a learned potential, at 300 K with vibrations, on a structure that the potential relaxed and DFT didn't run on rhombohedral LiBeTiF7 [R3] finished: volume at 300 K with vibrations by a learned potential = 15.35 Å³ per atom